DFT results

At the r2SCAN level, a (1 1 0)-oriented surface of tetragonal Cu$_{2}$InAlS$_{4}$ (I$\bar{4}$) (CuInS$_{2}$-terminated, with S beneath and, on the other side, S-terminated, with CuAl beneath) shows an average surface energy of 0.58 J m-2 and a directionally averaged mean tensile surface stress f of 0.2 N/m.